Computed values

Crystal & System & Method & Remark & Result \\
\hline
a free-standing (001) film of 6 cation layers cut from polar orthorhombic (Pca21) HfO2 & polar axis c, at -3% biaxial strain, bare, faces named by its polarization as cut & r2SCAN+rVV10 & this method missed its lab check; the film left that phase as it relaxed, and what it became depends on the search & interlayer relaxation between cation layers 1 and 2 relative to the bulk (numbered from the positive polar surface) 5.5 %; interlayer relaxation between cation layers 2 and 3 relative to the bulk (numbered from the positive polar surface) 5.0 %; interlayer relaxation between cation layers 3 and 4 relative to the bulk (numbered from the positive polar surface) 4.7 %; interlayer relaxation between cation layers 4 and 5 relative to the bulk (numbered from the positive polar surface) 5.0 %; interlayer relaxation between cation layers 5 and 6 relative to the bulk (numbered from the positive polar surface) 5.5 % \\
freestanding ZnO thin film with (0001) orientation and 6 cation layers derived from the wurtzite structure (P63mc) & cell: 2×2, cell area: 36 Å², adsorbates per cell: 4 × (Cl⁻ on positive face + H⁺ on negative face) & r2SCAN+rVV10 & not checked against measurements & interlayer relaxation between cation layers 1 and 2 relative to the bulk (numbered from the positive polar surface) 1.2 %; interlayer relaxation between cation layers 2 and 3 relative to the bulk (numbered from the positive polar surface) 0.2 %; interlayer relaxation between cation layers 3 and 4 relative to the bulk (numbered from the positive polar surface) 0.3 %; interlayer relaxation between cation layers 4 and 5 relative to the bulk (numbered from the positive polar surface) 0.3 %; interlayer relaxation between cation layers 5 and 6 relative to the bulk (numbered from the positive polar surface) 0.1 % \\
t-Hf0.5Zr0.5O2 (100) slab in vacuum (P42/nmc, 8 cation layers) & indexed using lattice parameters 3.6, 3.6 and 5.2 Å, alternating planes of hafnium and zirconium, uptake of 3 NH3 per 37 Å² cell on each face & r2SCAN+rVV10 & not checked against measurements & cation interlayer relaxation Δd_1,2 vs. bulk (counted from the surface inward, top and bottom averaged) -14.6 %; cation interlayer relaxation Δd_2,3 vs. bulk (counted from the surface inward, top and bottom averaged) 10.4 %; cation interlayer relaxation Δd_3,4 vs. bulk (counted from the surface inward, top and bottom averaged) -5.1 %; cation interlayer relaxation Δd_4,5 vs. bulk (counted from the surface inward, top and bottom averaged) 4.7 % \\
free-standing rutile (P42/mnm) GeO2(001) slab with 10 cation layers & double-sided adsorption, 8 H2O per side per (2×2) cell of 78 Å² & r2SCAN+rVV10 & not checked against measurements & cation interlayer relaxation Δd_1,2 vs. bulk (counted from the surface inward, top and bottom averaged) 3.8 %; cation interlayer relaxation Δd_2,3 vs. bulk (counted from the surface inward, top and bottom averaged) -1.6 %; cation interlayer relaxation Δd_3,4 vs. bulk (counted from the surface inward, top and bottom averaged) 1.0 %; cation interlayer relaxation Δd_4,5 vs. bulk (counted from the surface inward, top and bottom averaged) -0.6 %; cation interlayer relaxation Δd_5,6 vs. bulk (counted from the surface inward, top and bottom averaged) 0.6 % \\
6-cation-layer brookite TiO2(010) slab in vacuum & indexing cell 9.2 Å × 5.4 Å × 5.1 Å, H2O uptake of 5 per 47 Å² per side & r2SCAN+rVV10 & not checked against measurements & cation interlayer relaxation Δd_1,2 vs. bulk (counted from the surface inward, top and bottom averaged) 0.3 %; cation interlayer relaxation Δd_2,3 vs. bulk (counted from the surface inward, top and bottom averaged) 0.2 %; cation interlayer relaxation Δd_3,4 vs. bulk (counted from the surface inward, top and bottom averaged) 0.0 % \\